A sheet of In3Se2S (Cm) (1 layer) was studied in vdW-DF-cx, where its computed direct band gap equals 1.775 eV.